DFT results

At the r2SCAN meta-GGA level, orthorhombic ScZnIn2 (#63) shows an absorption of a small sphere in water (400 to 700 nm) of 14 μm²/μm³ and an absorption of a small sphere in water (700 to 1350 nm) of 3.4 μm²/μm³.

According to r²SCAN+rVV10, orthorhombic SrCa3Pd (#31) has an absorption of a small sphere in water (400 to 700 nm) of 70 μm²/μm³ and an absorption of a small sphere in water (700 to 1350 nm) of 5.3 μm²/μm³.

At the r2SCAN meta-GGA level, tetragonal Mg7Ga (#139) shows an absorption of a small sphere in water (400 to 700 nm) of 5.7 μm²/μm³ and an absorption of a small sphere in water (700 to 1350 nm) of 1.2 μm²/μm³.

According to r2SCAN meta-GGA, SrPdGa2Si (Imm2) has an absorption of a small sphere in water (400 to 700 nm) of 14 μm²/μm³ and an absorption of a small sphere in water (700 to 1350 nm) of 7.4 μm²/μm³.